Calculated properties

When Cu adatom on Cu(110), ε_biax = +1.5% is calculated with RPBE (remark: the same calculation in r2SCAN+rVV10 missed its lab check on metal adatoms), the adsorption energy relative to the free atom (negative = bound) is -2.775 eV.
When a single Cu adatom on Pb-substituted Ru(0001) (Pb in 1/4 of the top layer) is calculated with DFT-PBEsol (remark: the same calculation in r2SCAN+rVV10 missed its lab check on metal adatoms; the added element's arrangement is assumed), the adsorption energy relative to the free atom (negative = bound) is -3.324 eV.
We ran r²SCAN+rVV10 on an individual Bi atom on the (111) surface of Ag (remark: this method missed its lab check on metal adatoms) and found that its adsorption energy relative to the free atom (negative = bound) is -2.435 eV.
When a single Cu adatom on a single pseudomorphic layer of Pt on Ir(111) is calculated with RPBE (remark: the same calculation in r2SCAN+rVV10 missed its lab check on metal adatoms; the added element's arrangement is assumed), the adsorption energy relative to the free atom (negative = bound) is -2.516 eV.